DFT results

Within DFT-r2SCAN, SrMg2Au2Sn2 [No. 166] is found to have a lattice parameter a of 4.656 angstrom, a lattice constant c of 26.74 angstrom, a calculated density of 7.617 g/cm³ and an average nearest-neighbor distance of 2.883 angstrom.
Within PET-MAD-S 1.6 (machine-learned potential), LaKF4 [P4/mmm] (on the lattice of LaAgF4) is found to have an elastic modulus C44 of 29.57 GPa, a ν_VRH of 0.317, a longitudinal wave speed cL in a polycrystal of 5.289 km s⁻¹, a polycrystalline transverse sound velocity of 2.737 km s⁻¹ and a Debye temperature derived from elastic moduli of 363.3 K.